Simulation summary

When LiBe2Ge2 (P4/nmm) is calculated with r2SCAN meta-GGA, the volume is 14 Å³ per atom.

When Zn2Ga2S5 (P-3m1) is calculated with DFT-LDA, the volume is 17 Å³ per atom.